Task: estimate the r2SCAN meta-GGA result for InAs in #216 (pure shear stress on the (001) plane in the [100] direction) (remark: this method missed its lab check; the crystal gives way abruptly).
Answer: τ_ideal (true shear stress, first peak) 8.93 GPa

Q: What does HSE06 hybrid DFT give for the F_O defect in a-In-Ga-Zn-O with a cation ratio of In:Ga:Zn = 5:1:6 (O site, original bond lengths Zn–O 1.99 Å, In–O 2.05 Å, Zn–O 2.12 Å, In–O 2.31 Å) (remark: a learned potential made the glass; not checked against measurements; one site in one model)?
A: The Fermi level, counted upwards from the conduction band minimum, at which the ion takes two electrons and parts into a neutral O vacancy and a distant ion (charge +1) is 0.71 eV.

Task: estimate the r²SCAN+rVV10 result for the reaction O-Sn(tBu)(NMe2)2* + H2O → O-Sn(tBu)(NMe2)(OH)* + HNMe2 (co-reactant's ligand exchange; following O-H* + Sn(tBu)(NMe2)3 → O-Sn(tBu)(NMe2)2* + HNMe2; the grafted Sn is bonded to one O of the surface) on hydroxylated bixbyite In2O3(111), with 3.4 bridging OH per nm² (1.78 nm² cell).
Answer: TS distance between the H and N atoms that become bonded 1.30 Å, TS distance between the Sn and O atoms that become bonded 2.42 Å, TS bond length of the O–H bond that is cleaved 1.21 Å, TS bond length of the In–N bond that is cleaved 3.90 Å, TS bond length of the Sn–N bond that is cleaved 2.17 Å and lower bound on the imaginary mode frequency at the first-order saddle point 867 1/cm

Task: estimate the RPBE on r²SCAN geometries result for an Nb atom inserted into amorphous Ni60Nb40 (geometry-optimized from the largest cavities, site average) (remark: the same calculation in r2SCAN missed its lab check; a learned potential made the glass; single hops understate the barrier to diffusion).
Answer: single-hop diffusion barrier, easiest hop 1.30 eV

Q: What does r2SCAN meta-GGA give for Os_C in MoC in #187 (remark: not checked against measurements)?
A: The Os impurity formation energy, referenced to bulk Os and diamond is 7.42 eV.

Q: What does HSE06 hybrid DFT give for an N vacancy with added 2 H near the interface of Al2O3 on GaN(0001) (1.5 Å into the GaN from interface 1, the Ga face, (0001), of GaN against Al2O3) (remark: one site in one model; this method missed its lab check)?
A: The A_iso(69Ga) of the atom with the highest spin population, q = +2 is 1485.3 MHz.

Q: What does r2SCAN meta-GGA give for antipolar orthorhombic (Pbca) HfO2 with Al on 6.25% of the cation sites and Nb on 6.25% of the cation sites (clamped to the polar phase's (001) plane at 0% biaxial strain, in its own lowest orientation, one quasi-random Hf28Al2Nb2O64 cell) (remark: not checked against measurements)?
A: The total energy relative to the ferroelectric orthorhombic (Pca2_1) film is 16.3 meV per formula unit.

Q: What does r²SCAN+rVV10 give for a single Zr adatom on Al(110) (remark: this method missed its lab check on metal adatoms; the adatom is metastable, as it's lower once it enters or rearranges the surface)?
A: The adatom adsorption energy, E_ads = E(slab+atom) − E(slab) − E(atom) is -5.333 eV.

Q: What does ωB97X-D3(BJ) give for gaseous Ge(dmae)2⁺ (doublet, cation of: bis(2-dimethylaminoethoxo)germanium)?
A: The charge on the Ge atom from Hirshfeld population analysis (HPA) is 0.45 e, the Hirshfeld charge on each 2-dimethylaminoethoxo ligand is 0.27 e, the Hirshfeld N_α − N_β for the Ge atom is 0.56 and the Hirshfeld spin population on each 2-dimethylaminoethoxo ligand is 0.22.

Q: What does HSE06 on r²SCAN geometries give for Ge-doped GaP (F-43m, 6.25% of P sites substituted, 1.5×10²¹ cm⁻³) (periodic charge-neutral doping, pristine r2SCAN lattice constants, SOC not included) (remark: this method missed its lab check)?
A: The calculated doping-induced band gap change between the host-like band edges is -0.268 eV.

Task: estimate the DD-PBE0 on HSE06 geometries result for a nearest-neighbor F_C–Be_Si pair in 4H-SiC (4H polytype, charge 0, spin 1/2, on the hexagonal site of Si and the quasi-cubic site of C, about C1 symmetry, nucleus: Si with 4 C at 1.84 to 1.91 Å, 3.12 Å from the atom with the most spin) (remark: this charge is never the stable one).
Answer: Voronoi spin population of the atom 0.016 electrons

Task: estimate the r²SCAN+rVV10 result for the reaction Si2Cl6 → SiCl3* + SiCl3* (dissociative adsorption; SiCl3 = trichlorosilyl) on AlN(10-10) clean surface (surface supercell of 0.93 nm²).
Answer: Si-N internuclear distance across the new bond in the optimized product structure 1.69 Å and Si-Al internuclear distance across the new bond in the optimized product structure 2.69 Å

Task: estimate the r2SCAN meta-GGA result for an O atom (bonded to 2 In and 2 Zn; 3.52 Å from the defect) at an O vacancy (charge 0; the missing O was bonded to 2 In and 1 Zn; nearest metals In at 1.5 Å, In at 1.9 Å, Zn at 2.1 Å, Zn at 3.6 Å and In at 3.6 Å) in a-InZnO (In:Zn = 2:1) (remark: not checked against measurements; a learned potential made the glass; includes a lasting rearrangement of the glass; with the core hole its sign may differ).
Answer: O 1s XPS binding energy shift (initial-state approximation) referenced to the mean of all O sites in the defect-free film -0.17 eV and O 1s binding energy shift in the initial-state approximation, relative to the same atom without the defect -0.10 eV

Q: What does ωB97M-V/SMD//B3LYP-D4 give for Ge–Ge scission by HF in aqueous media (germanium modeled as the Ge(OH)2F–GeH3 cluster) (3 additional explicit water molecules, 1 M etchant, associative mechanism) (remark: this method missed its lab check; the change with temperature is unreliable; ωB97M-V's barriers for Ge and SiGe are far above those from measured etch rates)?
A: The overall free-energy barrier ΔG‡ (80 °C, largest climb from the reactants or any earlier minimum) is 185.4 kJ mol⁻¹ and the log10 of the Eyring rate constant per bond (s⁻¹) at 80 °C and 1 M etchant is -14.6.

Q: What does r2SCAN meta-GGA give for C diffusion in the Σ9 symmetric tilt grain boundary of fcc Rh with (114) boundary plane and [1-10] tilt axis (remark: this method missed its lab check)?
A: The E_seg relative to the most stable bulk Rh site (negative = bound) is -0.55 eV.

Task: estimate the HSE06-D3(BJ)//r²SCAN+rVV10 with a CCSD(T) cluster correction result for the etch step (*Si)SiCl3 + H2O(g) → *SiH + SiCl3(OH)(g) (H2O breaking the last Si-Si back bond; once the site has reacted with 2 Cl2) on (2×1)-reconstructed Si(100) surface with each dimer atom capped by a single Cl (in-plane cell area of 1.18 nm²) (remark: r2SCAN+rVV10 missed its lab check on barriers; includes the strain of a crowded layer; the saddle covers only part of the step; the saddle may be that of another motion).
Answer: forward barrier from the adsorbed state 0.70 eV, ΔE_TS vs. isolated reactants 0.61 eV and overall activation barrier including desorption (largest uphill energy difference from any state to a later one) 0.70 eV

Task: estimate the r²SCAN molecular dynamics result for a recoiling O atom in InGaZnO4 (layered, Ga/Zn-ordered structure, axes b < a < c, bonded to 2 Ga and 2 Zn, 182-atom cell at 0 K, kicked along [0.39 -1 -0.17], 62° from pointing at a bonded neighbour, on a line that passes 0.5 Å from the O atom 4.2 Å ahead, one trajectory after a recoil of 14.3 eV) (remark: may be off, as a trajectory didn't conserve energy well).
Answer: PKA kinetic energy at t = 27.69 fs 1.72 eV, PKA kinetic energy at t = 42.12 fs 0.49 eV, PKA kinetic energy at t = 62.43 fs 0.26 eV, PKA kinetic energy at t = 95.45 fs 0.03 eV, PKA kinetic energy at t = 140.16 fs 0.11 eV and PKA kinetic energy at t = 207.65 fs 0.06 eV

Q: What does PBEsol (partly with r²SCAN force constants) + T-matrix and Boltzmann transport give for interstitial Cu in rutile SnO2 in P42/mnm (charge +2, 1 unpaired electron, no free-carrier scattering, 1e20 defects/cm³, averaged over directions) (remark: the same calculation in r2SCAN missed its lab check on dopants that give free carriers; the defect's scattering is probably a little low; leaves out scattering by the defect's spin or reorientation)?
A: The κ_L (300 K, massless defect, IFC perturbation only) is 24.7 W m⁻¹ K⁻¹.

Q: What does r²SCAN on HSE06 geometries give for a nearest-neighbor Li_i–Al_Hf pair in m-HfO2 (charge +1, spin 1/2, about C1 symmetry, nucleus: O with 1 Al at 1.90 Å, 1 Li at 2.08 Å and 2 Hf at 2.08 to 2.17 Å, 2.63 Å from the atom with the most spin) (remark: in a test radical the isotropic part was over 25% off the all-electron value)?
A: The isotropic ¹⁷O hyperfine constant A_iso is -3.67 MHz and the ¹⁷O dipolar hyperfine coupling T (A∥ = a_iso + 2T) is -3.54 MHz.

Task: estimate the r²SCAN+rVV10 result for an SnS-type monolayer of SiGeSeTe (Si and Se above, Ge and Te below) (in a form with the polar displacement turned along the zigzag axis, on the polar form's lattice) (remark: not checked against measurements; the gap closes away from the polar form, so it's sensitive to the k-mesh).
Answer: relative energy E_rel with the polar configuration as reference 533.27 meV per 4-atom cell

Q: What does DFT (PBEsol) give for the band of the N-C stretch of CH3 bonded to N (mixed with the C-C stretch of CH3 bonded to C; rock of CH3 bonded to C; one mode per cell) at the reacting site after the step Ge-H* + Hf(NEtMe)4 → Ge-NEtMe* + HfH(NEtMe)3 on (2×1)-reconstructed Ge(100) surface with each dimer atom capped by a single H (simulation cell of 1.3 nm²) (remark: the product may have lower forms)?
A: The harmonic vibrational frequency is 985 1/cm.

Q: What does HSE06 hybrid DFT give for the tetragonal (P42/nmc) phase of ZrO2 doped with Tm on 6.25% of cation sites, with 1.56% of the O sites vacant for charge compensation (stress-free, Zr30Tm2O63 SQS supercell, one configuration) (remark: not checked against measurements)?
A: The orientationally averaged ε_∞ is 4.68.

Task: estimate the HSE06 hybrid DFT result for a Si dangling bond (backed by three O) with added OH near the interface of SiO2 on Si0.75Ge0.25(001) strained to Si (3.6 Å into the amorphous SiO2 from interface 2) (remark: one site in one model).
Answer: integrated spin density in charge state 0 0.00 μB

Task: estimate the PBEsol ΔSCF on r²SCAN geometries result for a nearest-neighbor Zn_Ga–Al_Ga pair in wurtzite GaN in #186 (charge -1, atom: N with 1 Al at 1.85 Å, 2 Ga at 1.91 to 1.92 Å and 1 Zn at 2.03 Å, 1.9 Å from the defect) (remark: such values missed their lab check).
Answer: N 1s BE shift vs. pristine crystal -0.96 eV